Simulation summary

Formula; System; Theory; Remark; Result
bixbyite-structure In2O3(111) surface hydroxylated with 3.4 bridge-bonded OH per nm²; reaction OH* + N2H4 → NHNH2* + H2O (surface group's replacement), surface supercell of 1.78 nm²; r2SCAN+rVV10; -; "zero-point vibrational contribution to the activation energy out of the adsorbed precursor state -0.05 eV; zero-point energy correction to the transition-state energy relative to the separated reactants 0.04 eV; zero-point energy correction to the adsorption energy before reaction 0.10 eV; ZPE correction to the reaction energy, separated reactants → separated products -0.03 eV"
uncovered Al(111) surface; reaction Cu(acac)2 → Cu(acac)* + acac* (dissociative adsorption), surface supercell of 1.10 nm²; r2SCAN+rVV10; "crowded by its periodic images; the saddle covers only a later part of the step"; "zero point energy correction to the activation barrier from the path's start -0.01 eV; zero-point energy correction to the transition-state energy relative to the separated reactants -0.04 eV"
Si(100)-(2×1) slab fully Cl-capped at the dimers, one Cl per dimer atom; "etch step (*Ge)(*Si)(*SiCl)SiCl + Cl(g) → (*Si)(*SiCl)SiCl2 + *Ge• (Cl• breaking the Si-Ge back bond, from the Si side; Ge in place of one of the site's Si neighbours), cell area 1.18 nm²"; r2SCAN+rVV10; "its electronic state is in doubt; other bonds change too; the etchant has already bound at the start; the path was followed in a higher electronic state; the saddle may be that of another motion"; zero-point correction to the activation barrier (from an intermediate) -0.03 eV
α-cristobalite SiO2(101) with a single-silanol density of 4.9 nm⁻²; "reaction O-Si(SiCl3)(OH)2* + H2O → O-Si(OH)3* + SiHCl3 (co-reactant's ligand exchange; following O-H* + Si2Cl6 → O-Si(SiCl3)Cl2* + HCl and then O-Si(SiCl3)Cl2* + H2O → O-Si(SiCl3)Cl(OH)* + HCl and then O-Si(SiCl3)Cl(OH)* + H2O → O-Si(SiCl3)(OH)2* + HCl; the grafted Si is bonded to one O of the surface; SiCl3 = trichlorosilyl), simulation cell of area 1.63 nm²"; r2SCAN+rVV10; -; "ZPVE correction to ΔE‡ referenced to the adsorbed reactants 0.00 eV; zero-point energy correction to the transition-state energy relative to the separated reactants 0.10 eV; zero-point energy correction to the adsorption energy before reaction 0.10 eV; ZPE correction to the reaction energy from separated reactants to separated products 0.03 eV"
uncovered Ge(100)-p(2×2) with buckled surface dimers; "reaction SiH3* → SiH2* + H* (further dissociation; following SiH3(NiPr2) → SiH3* + NiPr2*; the grafted Si is bonded to one Ge of the surface), surface supercell of 1.28 nm²"; r2SCAN+rVV10; a structure isn't fully relaxed; ZPVE correction to the activation barrier -0.12 eV
bare Cu(100); reaction SiH2Cl2 → SiH2Cl* + Cl* (dissociative adsorption), 1.01 nm² cell; r2SCAN+rVV10; -; "zero-point vibrational contribution to the activation energy out of the adsorbed precursor state -0.01 eV; zero-point energy correction to the transition-state energy relative to the separated reactants -0.07 eV; zero-point energy correction to the adsorption energy before reaction -0.06 eV; zero-point correction to ΔE_rxn, from the separated reactants to the product -0.08 eV"
otherwise clean 2×1 surface of fully strained Si0.5Ge0.5(001) on Si, in-plane strain −2.0%; "reaction Al(CH3)2* → AlCH3* + CH3* (decomposition of an adsorbed fragment; the group's CH3 moves to a surface Si atom that is three or more bonds from its site, and its Al atom bonds to a surface Si atom that is two bonds from its site) at the two atoms of one dimer (Si-Al(CH3)2 and Si-CH3), surface supercell of 2.36 nm²"; r2SCAN+rVV10; "one random arrangement of the alloy; the surface rearranged as it relaxed"; zero point energy correction to the activation barrier from the path's start -0.02 eV
hydroxylated monoclinic HfO2(001), with 7.6 bridging OH per nm²; reaction O-H* + SiH3(NiPr2) → O-SiH3* + HNiPr2 (first ligand exchange), simulation cell of area 1.06 nm²; r2SCAN+rVV10; other bonds change too; "zero-point correction to the activation barrier (from an intermediate) -0.04 eV; zero-point energy correction to the transition-state energy relative to the separated reactants -0.04 eV; ZPE correction to the reaction energy from separated reactants to separated products 0.06 eV"
β-Si3N4(0001) slab with 6.0 NH2 and 6.0 NH surface sites per nm²; reaction N-H* + TiCp(NMe2)3 → N-Ti(C5H5)(NMe2)2* + HNMe2 (first ligand exchange), simulation cell of area 1.50 nm²; r2SCAN+rVV10; -; "ZPVE correction to ΔE‡ referenced to the adsorbed reactants -0.05 eV; zero-point energy correction to the transition-state energy relative to the separated reactants -0.05 eV; zero-point energy correction to the adsorption energy before reaction 0.01 eV; ZPE correction to the reaction energy from separated reactants to separated products -0.03 eV"
GaF3(01-12) at its fivefold site; ligand transfer F* + BBr3 → Br* + BFBr2, which hands Br to a top Ga atom (originally bonded to 5 F), cell area 2.01 nm²; r2SCAN+rVV10; the saddle may be that of another motion; "ZPE correction to E_a (from the adsorbed state) 0.00 eV; zero-point energy correction to the transition-state energy, relative to the separated reactants 0.03 eV"
2×1 dimer-reconstructed diamond(100) surface, one H per dimer atom; "etch step (*C)2CH2 + H(g) → (*C)CH3 + *C• (H• breaking the C-C back bond; once the site has reacted with 1 H2), cell area 1.01 nm²"; r2SCAN+rVV10; -; "ZPE correction to E_a (from the adsorbed state) 0.05 eV; zero-point energy correction to the transition-state energy, relative to the separated reactants 0.07 eV; zero-point correction to the adsorption energy before reaction 0.03 eV; change in zero-point energy from the separated reactants to the product 0.25 eV"
clean (110) facet of InAs; etch step HCl(g) → Cl (on 1 In) + H (on 1 As) (HCl splitting its H-Cl bond, starting over In and As), in-plane cell area of 1.57 nm²; r2SCAN+rVV10; -; "barrier ZPE correction (referenced to the adsorbed initial state) -0.04 eV; ZPE correction to the transition-state energy relative to the separated reactants -0.03 eV; ZPE correction to the reactant adsorption energy 0.01 eV; zero-point vibrational energy (ZPVE) contribution to the reaction energy from isolated reactants to product 0.04 eV"
bare Pt(111); "reaction AlMe2* → AlMe* + Me* (further dissociation; following AlMe3 → AlMe2* + Me*; the grafted Al is bonded to three Pt of the surface), 1.07 nm² cell"; r2SCAN+rVV10; "a ligand had already left the adsorbed group, unlike in the equation; its electronic state is in doubt; the starting fragment isn't quite the equation's; the starting surface has a lower form"; zero point energy correction to the activation barrier from the path's start -0.02 eV
otherwise adsorbate-free InN(10-10) surface; reaction C2H5* + H* → C2H6(g) (recombinative desorption) at two bonded surface atoms (In-C2H5 and N-H), surface supercell of 1.61 nm²; r2SCAN+rVV10; -; "ZPVE correction to the activation barrier -0.15 eV; change in zero-point energy on reaction to the separated products -0.03 eV"
monoclinic ZrO2(-111) surface, hydroxylated to 2.3 terminal OH nm⁻² and 2.3 bridging OH nm⁻², with 2.3 H2O nm⁻²; reaction O-H* + Ti(NMe2)4 → O-Ti(NMe2)3* + HNMe2 (first ligand exchange), surface supercell of 1.33 nm²; r2SCAN+rVV10; -; "zero-point vibrational contribution to the activation energy out of the adsorbed precursor state -0.10 eV; zero-point energy correction to the transition-state energy relative to the separated reactants -0.08 eV; zero-point energy correction to the adsorption energy before reaction 0.02 eV; ZPE correction to the reaction energy, separated reactants → separated products 0.00 eV"
AlN(0001) with H background coverage around the reaction site; reaction OH* + H* → H2O(g) (recombinative desorption) at two neighbouring top atoms (Al-OH and Al-H), θ_H = 0.75 ML, cell area 1.00 nm²; r2SCAN+rVV10; -; "ZPVE correction to the activation barrier -0.06 eV; change in zero-point energy on reaction to the separated products -0.03 eV"
otherwise clean InP(110); "reaction AsH2* → AsH* + H* (decomposition of an adsorbed fragment; the group's H moves to a surface P atom that is three or more bonds from its site) at two bonded surface atoms (In-AsH2 and P-H), 1.47 nm² cell"; r2SCAN+rVV10; -; ZPVE correction to the activation barrier -0.07 eV
stepped 4H-SiC(0001) surface with bilayer steps, H-terminated except at the reaction site; "reaction SiH2Cl* + H* → SiH2* + HCl(g) (elimination from an adsorbed fragment; the group's Cl leaves with the other site's H, and its Si atom bonds to that site) at an atom of a step's edge and a top atom bonded to it (C-SiH2Cl and Si-H), surface supercell of 2.62 nm²"; r2SCAN+rVV10; the reference surface relaxed to a lower form; "ZPVE correction to the activation barrier -0.15 eV; change in zero-point energy on reaction to the separated products -0.13 eV"